DFT results

At the PBEsol level, LaCr2SiGeC (P4mm, tetragonal) shows a cell volume per atom of 14.4 Å3/atom.
At the HSE06 level, Rb2NaMnO4 (P2_1/m, monoclinic) shows a computed widest band gap in the vicinity of the Fermi level of 3.685 eV, a computed E_LUMO − E_HOMO of 3.685 eV and a largest on-site spin moment of 1.633 μB.